We ran B2GP-PLYP-D3(BJ)//ωB97X-D3(BJ) on I⁻ production by DEA to gas-phase TaO₂I with TaO₂ as the neutral fragment (remark: not checked against measurements) and found that its E_th (thermochemical, 0 K) is 0.38 eV.
When a Zn atom (bonded to 5 O; 3.45 Å from the defect) at an O vacancy (charge +2; the missing O was bonded to 2 In and 2 Zn; nearest metals Zn at 2.0 Å, Zn at 2.4 Å, In at 2.4 Å, In at 2.7 Å and Zn at 3.0 Å) in a-InGaZnO (In:Ga:Zn = 5:1:6) is calculated with HSE06 on r²SCAN geometries (remark: such values missed their lab check; a learned potential made the glass), the ⁶⁷Zn quadrupolar coupling constant C_Q is -18.9 MHz.
We ran HSE06 on r²SCAN geometries on 3C-SiC (F-43m) containing 1.8×10²¹ cm⁻³ of substitutional Bi_C (3.7% of the C sublattice) (periodic array of neutral dopants, at the undoped r2SCAN lattice, no spin-orbit coupling) (remark: not checked against measurements) and found that its carrier group velocity at the Fermi surface divided by that of the pristine host band, corrected for the array's zone folding is 1.05, its Fermi-surface spectral weight of the unfolded band is 74 %, its Bi-projected weight of the band at E_F is 5.5 % and its site-projected band weight at the Fermi surface (replaced atom, before doping) is 1.2 %.
When the etch step (*Si)(*SiH)2SiF + HF(g) + NH3(g) → (*Si)(*SiH)SiF2 + *SiH2 + NH3(g) (HF breaking the Si-Si chain bond, with NH3 as the proton's relay) on slab of Si(110) whose top-layer atoms are each capped with one H (1.25 nm² cell) is calculated with transition-state theory on r²SCAN+rVV10 (remark: this method missed its lab check on barriers), the log10(k/s⁻¹) for barrier crossing from the adsorbed state at 25 °C is -8.6, the log10(k/s⁻¹) for barrier crossing from the adsorbed state at 250 °C is 0.1 and the log10(k/s⁻¹) for barrier crossing from the adsorbed state at 600 °C is 4.8.
We ran LAK on r²SCAN geometries on an H atom (of a hydroxyl; nearest O at 1.000 and 1.69 Å; its O has Ga at 1.93 Å (which has 4 O), In at 2.13 Å (5 O)) at interstitial H (charge -1; as a hydroxyl; nearest metals Ga at 2.4 Å, In at 2.5 Å, Zn at 2.7 Å, In at 2.9 Å and In at 3.0 Å) in low-density amorphous InGaZnO₄ (4.75 g/cm³) (remark: such values missed their lab check, which had only other elements; a learned potential made the glass; metals trap two of the electrons, and in HSE06 such forms are almost never as stable as charge +1) and found that its ²H quadrupole coupling constant C_Q is 0.193 MHz and its asymmetry parameter of the nuclear quadrupole interaction is 0.06.
We ran LAK + defect scattering theory on a ruthenium atom occupying an aluminum lattice site in tetragonal niobium trialuminide (I4/mmm) (the 4d Al site, D022 structure) (remark: not checked against measurements; only the initial slope, as a whole at.% may add far less; may not be converged with the cell's size) and found that its direction-averaged residual resistivity per atomic percent in the dilute limit is 388 μΩ cm per at.%.
We ran transition-state theory on r²SCAN+rVV10 on the reaction [CHO2]* + HfCl4 → Cl* + [CHO2]HfCl3* at a full inhibitor layer of HCOOH (bound by HCOOH → CHO2* + ½ H2; 7.6 per nm²), less one molecule per cell, on bare Ru(0001) (1.57 nm² cell, gas at 10 Pa) (remark: not checked against measurements; the product can fall back, so it assumes a further step that takes 1 s; with estimated vibrations) and found that its log10 of the net rate per site in s⁻¹ at 150 °C, ignoring competing reactions is -3.4, its log10 of the net rate per site in s⁻¹ at 250 °C, ignoring competing reactions is -2.8 and its log10 of the net rate per site in s⁻¹ at 350 °C, ignoring competing reactions is -2.3.
When MoOI adsorbed on Mo(321) is calculated with RPBE//rev-vdW-DF2 (remark: the same calculation in rev-vdW-DF2 missed its lab check), the adsorption energy, with more negative values meaning stronger binding is -5.96 eV and the ΔE_form (ref. Mo(s), HI(g), H₂O(g), H₂(g)) is -3.26 eV.